Bi2Ti2O7 (P41212) was studied in r²SCAN, where its net moment equals 0.0 μB/atom.